| compound | system | method | remark | energy to remove a neutral O atom to infinity without relaxation [eV] |
|---|---|---|---|---|
| rearranged form of fluorinated β-Ga2O3(010), with terminal F and bridging F | recoil ejection of O from the surface, O recoil at polar 25° from the outward normal, random open azimuth, O 1.75 Å below the topmost atom with 3 bonds to surface Ga atoms, 1.37 nm² slab cell, 0 K | r2SCAN+rVV10 on r2SCAN geometries | not checked against measurements | 8.09 |